First-principles data

At the DFT-PBEsol level, the band of the Si-O stretch of OH bonded to Si (mixed with the bend of OH bonded to Si; motion of the slab's own bonds; 5 modes per cell) at the reacting site before the step O-SiMe3* + HfCl4 → O-HfCl3* + SiMe3Cl (earlier: SiMe3(NMe2) binds at O-H and loses NMe2 as HNMe2) on α-cristobalite SiO$_{2}$(101) with a single-silanol density of 4.9 nm⁻² (A$_{cell}$ = 1.6 nm²) (remark: such values missed their lab check in r2SCAN+rVV10) shows a harmonic wavenumber (intensity-weighted mean) of 903 cm-1. At the DFT-PBEsol level, the band of the Ga-O stretch of O bonded to Ga and Si (mixed with the Si-O stretch of O bonded to Ga and Si; one mode per cell) at the reacting site before the step O-H* + O-SiH3* → (O)2SiH2* + H2 (earlier: SiH3(NiPr2) binds at O-H and loses NiPr2 as HNiPr2) on a-InGaZnO$_{4}$ (6.9 OH/nm²) (A$_{cell}$ = 1.2 nm²) (remark: such values missed their lab check in r2SCAN+rVV10; one small patch, and a learned potential made the glass) shows a harmonic wavenumber of 504 cm-1. According to r2SCAN+rVV10, the band of the Ru-O stretch of OH bonded to Hf and Ru (mixed with the bend of OH bonded to Hf and Ru; one mode per cell) at the reacting site after the step O-H* + Ru(EtCp)(dmpd) → O-Ru(EtCp)* + Hdmpd (dmpd = 2,4-dimethylpentadienyl) on (-111) facet of monoclinic HfO$_{2}$ hydroxylated to 2.3 terminal and 2.3 bridging OH sites per nm² (A$_{cell}$ = 1.3 nm²) (remark: such values missed their lab check in r2SCAN+rVV10; the product may have lower forms; less sure, as it couples to atoms that were held) has a harmonic wavenumber of 495 cm-1. At the r2SCAN+rVV10 level, a gain peak (mostly the rock of CH3 bonded to N; the lower in wavenumber of 2 such) in the infrared difference spectrum (after less before, reacting groups only, field normal to the surface, 20 cm-1 line width) of the step Hf(NMe2)4 → Hf(NMe2)3* + NMe2* on adsorbate-free Ge(100) with tilted dimers in a p(2×2) arrangement (A$_{cell}$ = 1.3 nm²) (remark: the product may have lower forms) shows a harmonic wavenumber of 1075 cm-1. According to rev-vdW-DF2, the band of the umbrella of GeH3 bonded to Ge (mixed with the umbrella of GeH3 bonded to Si; one mode per cell) at the reacting site after the step Ge2H6(g) → GeH3* + GeH3* (at the two atoms of one dimer (bare Si and bare Ge)) on otherwise H-covered Si(001)-2×1 (2.4 nm² cell) (remark: the product may have lower forms) has a harmonic wavenumber of 735 cm-1. At the HSE06 at r2SCAN's lattice level, the Sr-N pair ($\mathrm{Sr_{La}}$–$\mathrm{N_{O}}$) in A-lanthanum oxide (charge +3, at a 4-fold site of O, C1 but nearly Cs symmetry, local vibrational mode: the highest of 3) (remark: its lab check passed, but had no case like this) shows a harmonic wavenumber of 1154 cm-1. According to PBEsol at r2SCAN's lattice, the Si-N pair ($\mathrm{Si_{Hf}}$–$\mathrm{N_{O}}$) in ordered Hf$_{0.5}$Zr$_{0.5}$O$_{2}$ (space group Pc, no. 7) (polar orthorhombic phase, Hf and Zr in alternate (001) planes, charge +2, at a 4-fold site of O, C1 symmetry, local vibrational mode: the 2nd highest of 4) (remark: its lab check passed, but had no case like this) has a harmonic wavenumber of 882 cm-1. According to DFT-PBEsol, the band of the N-H stretch of weakly hydrogen-bonded NH bonded to Hf and Si (one mode per cell) at the reacting site before the step N-Hf(NH2)(NEtMe)2* + NH3 → N-Hf(NH2)2(NEtMe)* + HNEtMe (earlier: Hf(NEtMe)4 binds at N-H and loses NEtMe as HNEtMe, then NH3 replaces the grafted group's NEtMe with NH2, releasing HNEtMe) on β-Si$_{3}$N$_{4}$(0001) covered with NH$_{2}$ (6.0 nm⁻²) and NH (6.0 nm⁻²) (A$_{cell}$ = 1.5 nm²) (remark: such values missed their lab check in r2SCAN+rVV10) has a harmonic wavenumber of 3418 cm-1. According to rev-vdW-DF2, the band of the antisymmetric N-C stretch of CH3 bonded to N (mixed with the rock of CH3 bonded to N; the higher in wavenumber of 2 such; one mode per cell) at the reacting site after the step SiMe3(NMe2) → SiMe3* + NMe2* on bare Rh(111) (1.0 nm² cell) (remark: such values missed their lab check in r2SCAN+rVV10; the product may have lower forms) has a harmonic wavenumber of 1103 cm-1. According to r2SCAN+rVV10, a loss peak (mostly the O-H stretch of OH bonded to two Al) in the infrared difference spectrum (after less before, reacting groups only, field normal to the surface, 20 cm-1 line width) of the step Ru(chd)(CO)3 → Ru(chd)(CO)2* + CO (chd = 1,3-cyclohexadiene) on hydroxylated α-Al2O3(0001), with 15.3 bridging OH per nm² (1.4 nm² cell) (remark: such values missed their lab check in r2SCAN+rVV10; the product may have lower forms) has a harmonic wavenumber of 3806 cm-1. According to DFT-PBEsol, the band of the antisymmetric C-H stretch of CH3 bonded to Si (6 modes per cell) at the reacting site after the step SiMe3(NMe2) → SiMe3* + NMe2* on bare copper (110) substrate (A$_{cell}$ = 1.1 nm²) (remark: such values missed their lab check in r2SCAN+rVV10; the product may have lower forms) has a harmonic wavenumber (intensity-weighted mean) of 3004 cm-1. According to HSE06 at r2SCAN's lattice, the Fe-B pair ($\mathrm{Fe_{Ga}}$–$\mathrm{B_{Ga}}$) in wurtzite gallium nitride (charge 0, C1 symmetry, local vibrational mode: the highest of 7) (remark: may lie within the host's longitudinal optical band) has a harmonic wavenumber of 778 cm-1.